Calculated properties

Task: estimate the LAK on r²SCAN geometries result for 4H-SiC (P63mc) with Ga on 6.25% of the C sites (3.0×10²¹ cm⁻³) (periodic array of neutral dopants, site beside 4 Si (hexagonal), at the undoped r2SCAN lattice, site symmetry 3m, no spin-orbit coupling) (remark: not checked against measurements; another form is close in energy, and other methods may prefer it; the valence band edge is ill-defined).
Answer: computed mean energy of the second-lowest majority-spin impurity band in the gap (above the valence band edge) 1.58 eV, computed bottom of the second-lowest majority-spin impurity band in the gap (above the valence band edge) 0.62 eV, computed top of the second-lowest majority-spin impurity band in the gap (above the valence band edge) 2.37 eV, filling of the second-lowest majority-spin impurity band in the gap 80 %, share on Ga of the second-lowest majority-spin impurity band in the gap 36 % and neighbor-atom character around Ga of the second-lowest in-gap impurity band in the majority-spin channel 31 %

Task: estimate the r2SCAN meta-GGA result for heavily Al-doped 4H-SiC (P6_3mc) with 2.78% substitution on the C sublattice (1.3×10²¹ cm⁻³) (ordered neutral k-site dopants, 4 Si neighbors, undoped-host lattice (r2SCAN), site sym. 3m, w/o SOC) (remark: not checked against measurements; another form is close in energy, and other methods may prefer it).
Answer: computed mean energy of the second-lowest majority-spin impurity band in the gap (above the valence band edge) 1.22 eV, computed bottom of the second-lowest majority-spin impurity band in the gap (above the valence band edge) 0.95 eV, computed top of the second-lowest majority-spin impurity band in the gap (above the valence band edge) 1.51 eV, filling of the second-lowest majority-spin impurity band in the gap 100 %, share on Al of the second-lowest majority-spin impurity band in the gap 20 % and neighbor-atom character around Al of the second-lowest in-gap impurity band in the majority-spin channel 30 %